First-principles data

formula & system & functional & mean distance from O to 3 Mo neighbours (for the defect's O) [Å] \\
\hline
2H-moly disulfide & oxygen dopant on a sulfur site, 2H polytype, at the measured lattice, charge 0, C3v symmetry & RPBE & 2.080 \\